With r2SCAN+D3(BJ)-ATM, we obtain for neutral P(Au) in SrAuP (I-4m2, No. 119) (30-atom supercell) a mean density of states in a window of roughly ±0.4 eV centred on EF of 0.224 states/eV per atom.
With DFT-r2SCAN, we obtain for NiAgSe3 (C2/m, No. 12) an a of 6.707 Å, a b of 11.69 Å, a length of lattice vector c of 5.840 Å, a calculated density of 6.689 g cm⁻³, a mean nearest-neighbor separation of 2.454 Å and a cell angle beta (conventional cell) of 119.0 deg.
Calculations on Ge(Bi) in CsLi2BiBr6 (R-3, No. 148) (1 in every 4 substituted) with DFT-r2SCAN yield a calculated widest DOS gap near the Fermi level EF of 2.509 eV and a calculated energy separation between the highest filled and lowest empty states of 0.371 eV.
With DFT-PBEsol, we obtain for the (010) surface of FrCuAs (C2/m) (6.2 Å film) a WF of 3.18 eV.
Calculations on NaRhS2 (P-3m1) with PBEsol+DMFT yield a highest long-lived on-site d-electron moment in the paramagnetic (PM) phase of 0.000 μB and a largest instantaneous d-electron local moment of 1.159 μB.
Calculations on the MnFe2Ni (110) surface (P4mm, No. 99) (6.9 Å slab) with HISS yield a mean density of states in a window of roughly ±0.2 eV centred on EF of 0.244 states/eV per atom, a spin polarisation of the electronic states near the Fermi level of -17.44 % and a maximum local spin moment of 4.163 μB.
With DFT-HSE06, we obtain for Li substituting for Ag (site 1 of 2) in Ag2GaSnSe4 (I-4) (1 in 10) a mean density of states in a window of roughly ±0.4 eV centred on EF of 0.248 states/eV per atom.
With DFT-r2SCAN, we obtain for BaMg2AuAg (I4mm, No. 107) a mean atomic volume of 25.9 Å³ per atom.
Calculations on the HfTi2N2 (010) surface (Immm, No. 71) (8.2 Å slab) with DFT-HSE06 yield a mean density of states in a window of roughly ±0.2 eV centred on EF of 0.349 states/eV per atom.
With DFT-HSE06, we obtain for Re(Mg) in wurtzite MgTe (P63mc, No. 186) (1 in every 24 substituted) (remark: doubtful: it includes the strain energy of another functional's geometry) a ΔE_sub of 5.10 eV.
With DFT-PBEsol, we obtain for Y5Pd4In (P4/mmm, No. 123) a C33 of 116.2 GPa, a C44 of 36.16 GPa, a Hill-averaged Poisson ratio of 0.331, a polycrystalline longitudinal sound velocity of 4.248 km/s, a transverse wave speed cT in a polycrystalline solid of 2.133 km/s and a θD from elastic constants of 255.3 K.
Calculations on Br(S) (site 3 of 7) in TaMo3S7Se (P3m1, No. 156) (1 in every 28 substituted) with MACE-MPA-0 (machine-learned potential) (remark: doubtful: it includes the strain energy of another functional's geometry) yield a ΔE_sub of 0.31 eV.
With DFT-HSE06, we obtain for AlB2 (P6/mmm, No. 191) a mean density of states in a window of roughly ±0.2 eV centred on EF of 0.109 states/eV per atom.
Calculations on the LaSeO3F (001) surface (P21/m, No. 11) (20.1 Å slab) with DFT-PBEsol yield a CBM depth below vacuum of 1.54 eV.
Calculations on Ca2Pd2In (C2/c, No. 15) with DFT-r2SCAN yield a calculated VBM–CBM gap of 0.00 eV.
Calculations on neutral H(i) in Nb14WZn (P4/mmm, No. 123) (32-atom supercell) with r2SCAN+SOC yield a mean density of states in a window of roughly ±0.4 eV centred on EF of 0.973 states/eV per atom.
With DFT-r2SCAN, we obtain for neutral Ga(Ba) in BaGa (P63/mmc, No. 194) (24-atom supercell) (remark: doubtful) a mean density of states in a window of roughly ±0.4 eV centred on EF of 0.709 states/eV per atom.
With DFT-HSE06, we obtain for the Ti3Zn2N (001) surface (P4132, No. 213) (6.8 Å slab) a WF of 3.72 eV.
With DFT-r2SCAN, we obtain for OsRuFe2P4 (Pm, No. 6) a Hill-averaged Poisson ratio of 0.259, a polycrystalline longitudinal sound velocity of 6.622 km/s, a transverse wave speed cT in a polycrystalline solid of 3.776 km/s and a θD from elastic constants of 540.2 K.
With DFT-PBEsol, we obtain for ordered LaFeSi1.25Ge0.75 (Cm, No. 8) a mean atomic volume of 17.8 Å³ per atom.
Calculations on neutral Ni(Al) in Y3PdNiCuAl3 (P3, No. 143) (27-atom supercell) with DFT-PBEsol yield a mean density of states in a window of roughly ±0.4 eV centred on EF of 0.711 states/eV per atom.
With WC, we obtain for Ba7LaBi2Se4 (P1) (middle pair) a mean density of states in a window of roughly ±0.4 eV centred on EF of 0.741 states/eV per atom.
With DFT-r2SCAN, we obtain for the (110) surface of RuFeP4 (P2/m) (4.9 Å film) a mean nearest-neighbor separation of 2.237 Å, a distance between the top and bottom atomic planes of the slab of 3.027 Å and a minimum atomic pair distance r_min of 2.189 Å.
Calculations on a neutral Se-on-Cr antisite (next to 3 S and 3 Se) in Cr2S3Se (P3m1) (24-atom cell, from the pure elements) with r2SCAN+rVV10 (remark: doubtful: the cells may be in different spin or electronic states, so their differences needn't come from the stated change) yield a ΔEf of 4.59 eV.
With vdW-DF2, we obtain for Na(Mg) in wolframite-type MgWO4 (P2/c, No. 13) (1 in every 4 substituted) (remark: doubtful: it includes the strain energy of another functional's geometry) a ΔE_sub of 4.26 eV.
Calculations on the MnCo4Ni8 (100) surface (C2/m, No. 12) (3.9 Å slab) with DFT-r2SCAN yield a mean nearest-neighbor separation of 2.363 Å, a distance between the top and bottom atomic planes of the slab of 3.402 Å and a minimum atomic pair distance r_min of 2.268 Å.
With DFT-PBEsol, we obtain for the Fe4Co (10-10) surface (P-3m1, No. 164) (6.3 Å slab) (remark: doubtful) a WF of 4.84 eV.
Calculations on Fe(Rh) (11-fold site) in NbRh5Si (P4/mmm, No. 123) (1 in every 20 substituted) with MACE-MPA-0 (machine-learned potential) yield a ΔE_sub of 0.74 eV.
Calculations on BaCa4Te5 (C2/m) with AK13 yield a harmonic mean of the directional hole effective masses of 0.518 m_0.
Calculations on ordered FeSi0.75Ge0.25 (Im-3m, No. 229) with MACE-MPA-0 (machine-learned potential) yield a GH of 134.0 GPa, an isotropic Young's modulus in the Voigt–Reuss–Hill (VRH) scheme of 351.3 GPa, a highest Γ-point phonon frequency of the simulation cell of 379.0 cm^-1, a ΔH_mix relative to FeSi (Pm-3m) and FeGe (Pm-3m) of 27.25 meV atom⁻¹, a Hill-averaged Poisson ratio of 0.311 and a polycrystalline longitudinal sound velocity of 8.077 km/s.
With DFT-HSE06, we obtain for Sc4PtNi2Au (R-3m, No. 166) (remark: doubtful: it includes the strain energy of another functional's geometry) an E_form of -0.81 eV atom⁻¹.
Calculations on neutral Zr(i) in Ba2ScZrO6 (Fm-3m, No. 225) (30-atom supercell) with SOGGA yield a mean density of states in a window of roughly ±0.4 eV centred on EF of 0.109 states/eV per atom.